Calculated properties

Formula & System & Method & Remark & Core-level Ir 4f7/2 binding energy (from the Fermi level, calibrated to one measured line) [eV] & Core-level Ir 4f7/2 binding-energy shift (relative to the substrate's own line) [eV] \\
\hline
Ir(111)-(2×2)-O (θ = 1/4, fcc sites) & surface Ir atom (bonded to 9 Ir, and to F of the adsorbate; 1.2 Å below the adsorbate-free surface's top heavy atom; one of 2 alike) beside intact adsorbed TaF5, coverage 0.98 per nm² & RPBE ΔSCF on r²SCAN+rVV10 geometries & its lab check passed, but had no case like this; a bond of the surface opens & 60.55 & -0.26 \\